Calculated properties

HSE06+D3 gives monoclinic CH4N2Se (#14) a mean first-shell distance at the Se site of 1.786 Å.
DFT-r2SCAN predicts that Sc4AsSe4 (C2/m) has a mean first-shell distance at the Se site of 2.721 Å.
DFT-HSE06 predicts that TlCuTiSe3 (P21/m) has a mean first-shell distance at the Se site of 2.531 Å.
HSE06+D3 predicts that monoclinic C6H6Se4 (#4) has a mean first-shell distance at the Se site of 1.865 Å.